Calculated properties

[MGGAC] rhombohedral F6MoP (No. 148): electron effective mass = 1.06 m_e
[HSE06+D3(BJ)] C20H16Cl4Cu4As4 (P-1): electron effective mass = 3.70 m_e
[DFT-LDA] orthorhombic Al3InP3Sb (No. 25), +2% uniaxial strain along [001], other dimensions held (remark: doubtful): electron effective mass = 0.17 m_e
[DFT-LDA] trigonal As4Ba3Cu2Mg2 (No. 164) (remark: doubtful: the gap is so narrow that the bands may be inverted): electron effective mass = 0.53 m_e
[r2SCAN meta-GGA] tetragonal ordered SrS0.25Se0.75 (No. 123) (remark: doubtful): electron effective mass = 0.40 m_e
[r2SCAN meta-GGA] monoclinic CuNbO3 (No. 12), +1.5% uniaxial strain along [001] (remark: doubtful): electron effective mass = 2.23 m_e
[r2SCAN+D3(BJ)] C8H12S4 (P-1), at 4.5 GPa (remark: doubtful: the cell isn't fully relaxed): electron effective mass = 1.42 m_e
[SCAN] rhombohedral La2MgO6Si (No. 148), -1.2% biaxial strain in the (0001) plane: electron effective mass = 0.78 m_e
[DFT (PBEsol)] orthorhombic Al3As3InSb (No. 38): electron effective mass = 0.07 m_e
[r2SCAN+D3(BJ)-ATM] triclinic C3H5N9 (No. 2), +3% biaxial strain in the (001) plane, other dimensions held: electron effective mass = 2.72 m_e
[r2SCAN+D3(BJ)] Xe (P63/mmc): electron effective mass = 0.40 m_e
[r2SCAN meta-GGA] AgInSe2 (P42/m), +0.5% uniaxial strain along [100]: electron effective mass = 0.41 m_e
[HSE06 hybrid DFT] Hg3Zn2STe4 (R3m) (remark: doubtful: the gap is so narrow that the bands may be inverted): electron effective mass = 0.04 m_e
[r2SCAN meta-GGA] rhombohedral F6OsSr (No. 166) (remark: doubtful): electron effective mass = 6.64 m_e
[r2SCAN meta-GGA] Zn4S2SeTe (Ama2): electron effective mass = 0.16 m_e
[HSE06+D3] triclinic C7H5NO5 (No. 2), -1.6% biaxial strain in the (100) plane (remark: doubtful): electron effective mass = 2.90 m_e